Calculated properties

Calculations on a vacuum-separated Hf$_{0.5}$Zr$_{0.5}$O$_2$ (111) slab containing 5 cation planes and constructed from the non-centrosymmetric orthorhombic structure (space group Pca2_1) (1×2 slab, polar along c, layer-by-layer Hf/Zr ordering, each 91 Å² cell carrying 3 added OH⁻ on its positive face and as many H⁺ on its negative face) with one-shot HSE06 on r²SCAN+rVV10 orbitals and geometries (remark: not checked against measurements; sensitive to the arrangement of H) yield a change in ionisation energy from the bare film (from the bulk band edge, mean of both faces) of -1.11 eV.
With one-shot HSE06 on r²SCAN+rVV10 orbitals and geometries, we obtain for an unsupported 6-cation-layer ZrO$_2$ (110) slab cleaved from the tetragonal P42/nmc phase (indices for (a, b, c) = (3.6, 3.6, 5.2) Å, substitutional NH on O sites, 2 per 26 Å² on each side) (remark: not checked against measurements; it may have no barrier to the lower form; sensitive to the arrangement of H; only metastable) a change in ionisation energy from the bare film (from the bulk band edge, mean of both faces) of -1.91 eV.
Calculations on an unsupported 6-cation-layer HfO$_2$ (110) slab cleaved from the tetragonal P42/nmc phase (indexed with a = 3.6 Å, b = 3.6 Å, c = 5.2 Å, coverage of 4 H$_2$O per 26 Å² on each surface) with one-shot HSE06 on r²SCAN+rVV10 orbitals and geometries (remark: not checked against measurements; some molecules are loosely bound and turn easily; the bare film was held to its symmetry; sensitive to the arrangement of H) yield a change in ionisation energy from the bare film (from the bulk band edge, mean of both faces) of -1.69 eV.
Calculations on a free-standing (-201) film of 6 cation layers cut from β (C2/m) Ga2O3 (indexed on a 12.2 × 3.0 × 5.8 Å cell, 2×1 cell, with 2 HF taken up on each face per 45 Å² cell) with one-shot HSE06 on r²SCAN+rVV10 orbitals and geometries (remark: not checked against measurements; sensitive to the arrangement of H) yield a change in ionisation energy from the bare film (from the bulk band edge, mean of both faces) of -1.24 eV.
With one-shot HSE06 on r²SCAN+rVV10 orbitals and geometries, we obtain for a freestanding anatase-phase (I41/amd) TiO$_2$ nanosheet with (112) faces and 6 cation layers (2 H$_2$O(ads) per side per cell, cell area 29 Å²) (remark: not checked against measurements; sensitive to the arrangement of H) a change in ionisation energy from the bare film (from the bulk band edge, mean of both faces) of -1.59 eV.
With one-shot HSE06 on r²SCAN+rVV10 orbitals and geometries, we obtain for the 8-cation-layer CeO$_2$(110) slab (fluorite, Fm-3m) in vacuum (6 H$_2$O(ads) per side per cell, cell area 42 Å²) (remark: not checked against measurements; some molecules are loosely bound and turn easily; sensitive to the arrangement of H) a change in ionisation energy from the bare film (from the bulk band edge, mean of both faces) of 1.53 eV.